Simulation summary

Within r2SCAN+rVV10, antipolar orthorhombic (Pbca) HfO2 with Gd on 12.5% of the cation sites and compensating vacancies on 3.12% of the O sites (clamped to the polar phase's (001) plane at -2% biaxial strain, in its own lowest orientation, one quasi-random Hf28Gd4O62 cell) is found to have a volume per cation site of 33.75 Å³ and a mean in-plane stress (positive if tensile) of -1.8 GPa. Within r2SCAN+rVV10, wurtzite AlN with Y on 33.3% of the cation sites ((0001) film at -3% biaxial strain, one quasi-random Al32Y16N48 cell, uniform polarization reversal through the layered hexagonal structure) is found to have a volume per cation site (at the transition state) of 25.71 Å³, a c/a ratio (at the transition state) of 1.737 and a calculated band gap (at the transition state) of 1.95 eV. Within r2SCAN+rVV10, polar orthorhombic (Pca21) Hf0.75Zr0.25O2 with Ti on 3.12% of the cation sites (stress-free, one quasi-random Hf23Zr8TiO64 cell) is found to have a volume per cation site of 33.16 Å³ and a mean polar displacement of the anions from their fluorite sites of 0.286 Å. Within r2SCAN+rVV10, N,F-codoped polar orthorhombic Hf0.5Zr0.5O2 (Pca2_1) with N on 3.12% and F on 3.12% of the anion sites (stress-free boundary conditions, one quasirandom Hf16Zr16O60N2F2 simulation cell, whole-cell polarization switching that swaps polar and spacer layers) is found to have a volume per cation site (at the transition state) of 33.78 Å³ and a calculated band gap (at the transition state) of 4.40 eV. antipolar HfO2 (orthorhombic, Pbca, No. 61) with cation-site occupancies of 12.5% La and 6.25% Si and a compensating O-site vacancy fraction of 3.12% (fully relaxed, single Hf26La4Si2O62 SQS) was studied in r2SCAN+rVV10, where its volume per cation site equals 34.21 Å³. planar-constrained hexagonal h-AlN with 4.17% of the cations replaced by Be and 4.17% by Zr (fully relaxed, single Al44Be2Zr2N48 SQS) was studied in r2SCAN+rVV10, where its volume per cation site equals 19.68 Å³ and its c/a ratio equals 1.270. Within r2SCAN+rVV10, In-substituted Zn0.67Mg0.33O in the zinc blende structure, 8.33% of cation sites, charge-balanced by empty cation sites (4.17% of cation sites) (fully relaxed, single Zn26Mg16In4O48 SQS) is found to have a volume per cation site of 24.05 Å³. Within r2SCAN+rVV10, rock salt Al0.67Sc0.33N with Ca on 8.33% of the cation sites and Si on 8.33% of the cation sites (stress-free, one quasi-random Al24Sc16Si4Ca4N48 cell) is found to have a volume per cation site of 19.65 Å³.